First-principles data

r2SCAN meta-GGA predicts that the C_Ge-Si_Ge associate in diamond-cubic Ge (Fd-3m) (C3v-symmetric defect of charge 0, computed at the measured unit-cell dimensions) has a bond length r(Si–C) at the defect centre (64-site cell, one-point Brillouin-zone sampling) of 1.989 Å and a total spin magnetic moment of 0 μ_B.